DFT results

Calculations on tetragonal TiTe4 (space group P4/mcc, #124) with r2SCAN+rVV10 yield a modulus of rigidity of 24 GPa and a Young's modulus E of 58 GPa.